Computed values

With r2SCAN+rVV10, we obtain for rhombohedral Zn3CdS3Se [R3m] a hole mass (harmonic mean over directions) of 0.361 m_e.

With GGA-PBEsol, we obtain for orthorhombic SnBa3S4 [Pmm2] a hole mass (harmonic mean over directions) of 0.468 m_e, a shear modulus (Hill average) of 19.33 GPa, a Young's modulus (Hill average) of 50.28 GPa, a Poisson's ratio (Hill average) of 0.300 and a longitudinal speed of sound in a polycrystal of 3.861 km/s.

With r2SCAN+D3(BJ)-ATM, we obtain for orthorhombic Li3Na3TePo2 [Imm2] a hole mass (harmonic mean over directions) of 0.530 m_e.

With r²SCAN, we obtain for rhombohedral Ga3AlSb3P [R3m] a hole mass (harmonic mean over directions) of 0.131 m_e, a highest zone-centre vibration of the computed cell of 374.8 cm⁻¹ and an energy of mixing from Ga4Sb3P and Al4Sb3P in the P-43m structure of 2.770 meV/atom.

Calculations on monoclinic In2CdSe2Te2 [C2] with optB88-vdW yield a hole mass (harmonic mean over directions) of 0.153 m_e.

Calculations on Ba2Mg3CdSb4 [C222] with TASK yield a hole mass (harmonic mean over directions) of 0.368 m_e.

Calculations on tetragonal Ti2PbSnO6 [I4mm] with LDA yield a hole mass (harmonic mean over directions) of 0.629 m_e.

With HSE, we obtain for tetragonal ordered Rb2S0.5Se0.5 [P4/mmm] (remark: doubtful) a hole mass (harmonic mean over directions) of 2.589 m_e.